According to optB88-vdW, Al2PoTe2 [Imm2] has a V/N of 34.1 Å³/atom.